Formula, Space group, Case, Method, Computed band gap [eV]
Ba3 Nb2 O9 Ti1, P-3m1, -, HSE06, 0.00
Mo4 W5, C2/m, "(100)-oriented surface, 4.7 Å film", HSE06, 0.00
Ta3 W5, P4/mmm, "(110)-oriented surface, 6.8 Å film", HISS, 0.00
In1 Pt4 Sc3, R-3m, -, HSE06, 0.00